{"compound": "PuNTe", "space_group": "P4/nmm, no. 129", "system": "neutral tellurium vacancy, calculated in a cell of 24 atoms", "method": "r2SCAN+D3(BJ)", "density of states within about 0.4 eV of the Fermi level [states/eV per atom]": 0.753, "spin polarisation near the Fermi level [%]": 44.21, "net spin moment of the cell [μB]": 29.69, "largest spin moment on one atom [μB]": 3.784}
{"compound": "Sc2Pd3Au4", "space_group": "C2/m, no. 12", "method": "MGGAC", "density of states within about 0.2 eV of the Fermi level [states/eV per atom]": 0.485}
{"compound": "Pt6Ag2Zn", "space_group": "Fmmm, no. 69", "method": "HSE06", "volume [Å³/atom]": 15.4}
{"compound": "Sc2Co3Al", "system": "(10-10) surface slab, ~9 Å thick, indexed on the ordered crystal's axes, outermost Co replaced by Fe", "method": "HSE06", "theoretical band gap [eV]": 0.00}